| Crystal | Symmetry | System | Method | Remark | Result |
|---|---|---|---|---|---|
| RbAg2AuS2 | C2/m | -0.8% biaxial strain in the (010) plane | optB88-vdW | doubtful: it relaxed to a cell whose proportions differ from the given one's by over 8% | strain energy per atom 0.332 meV per atom; half-trace of the in-plane stress tensor (compression negative) -0.229 GPa |
| orthorhombic ZnTiO₃ | Cmc2₁ | uniaxial [010] strain of +3%, laterally clamped | DFT-PBEsol | - | average high-frequency dielectric constant 5.986; n_avg (long-wavelength limit, mean over directions) 2.447 |
| rock-salt CaTe | Fm-3m | - | PET-OMAD-S (machine-learned potential) | - | Poisson's ratio (Voigt–Reuss–Hill average) 0.246; longitudinal sound velocity vl (polycrystalline) 4.128 km s⁻¹; isotropic aggregate VS 2.395 km s⁻¹; θD from the mean sound velocity 251.5 K |
| monoclinic NiCo₅ | P2/m | - | r²SCAN+rVV10 | - | DOS within ~0.2 eV of EF 0.891 states/eV per atom; degree of spin polarisation around EF -71.02 %; maximum atom-resolved spin moment 1.971 μB |